According to HSE06 with spin-orbit coupling, AgSb2Se3Cl [P21/m] has a difference between the direct and fundamental band gaps (HSE06+SOC) of 0.39 eV and a spin–orbit lowering of the HSE06 gap E_g of 0.05 eV.

According to HSE06 with spin-orbit coupling, GaGeSe [R-3m] has a difference between the direct and fundamental band gaps (HSE06+SOC) of 0.00 eV and a spin–orbit lowering of the HSE06 gap E_g of 0.05 eV.

At the HSE06 with spin-orbit coupling level, LaCuGeTe3 [Cmcm] shows a difference between the direct and fundamental band gaps (HSE06+SOC) of 0.39 eV and a spin–orbit lowering of the HSE06 gap E_g of 0.02 eV.

At the HSE06 with spin-orbit coupling level, KPt2S3 [R-3m] shows a difference between the direct and fundamental band gaps (HSE06+SOC) of 0.00 eV and a spin–orbit lowering of the HSE06 gap E_g of 0.08 eV.

At the HSE06 with spin-orbit coupling level, 2H-LiNbSe2 [P63/mmc] shows a difference between the direct and fundamental band gaps (HSE06+SOC) of 0.55 eV and a spin–orbit lowering of the HSE06 gap E_g of 0.01 eV.

At the HSE06 with spin-orbit coupling level, Ag3PS4 [I-42m] shows a difference between the direct and fundamental band gaps (HSE06+SOC) of 0.31 eV and a spin–orbit lowering of the HSE06 gap E_g of 0.03 eV.

According to HSE06 with spin-orbit coupling, Tl3VS4 [I-43m] has a difference between the direct and fundamental band gaps (HSE06+SOC) of 0.11 eV and a spin–orbit lowering of the HSE06 gap E_g of 0.15 eV.

According to HSE06 with spin-orbit coupling, beta-InSe [P63/mmc] has a difference between the direct and fundamental band gaps (HSE06+SOC) of 0.00 eV and a spin–orbit lowering of the HSE06 gap E_g of 0.03 eV.

At the HSE06 with spin-orbit coupling level, TlBS2 [R-3c] shows a difference between the direct and fundamental band gaps (HSE06+SOC) of 0.19 eV and a spin–orbit lowering of the HSE06 gap E_g of 0.15 eV.

At the HSE06 with spin-orbit coupling level, KI3Cl2 [P21/m] shows a difference between the direct and fundamental band gaps (HSE06+SOC) of 0.12 eV and a spin–orbit lowering of the HSE06 gap E_g of 0.26 eV.

At the HSE06 with spin-orbit coupling level, NbOI2 [C2] shows a difference between the direct and fundamental band gaps (HSE06+SOC) of 0.05 eV and a spin–orbit lowering of the HSE06 gap E_g of 0.09 eV.

At the HSE06 with spin-orbit coupling level, Ag2ZnTiS4 [I-4] shows a difference between the direct and fundamental band gaps (HSE06+SOC) of 0.46 eV and a spin–orbit lowering of the HSE06 gap E_g of 0.01 eV.